Calculated properties

1. monoclinic (P21/c) ZrO2 with La on 6.25% of the cation sites and compensating vacancies on 1.56% of the O sites, stress-free, one quasi-random Zr30La2O63 cell: r²SCAN+rVV10 density ρ 5.874 g/cm3, effective polar vibrational mode frequency 333 cm⁻¹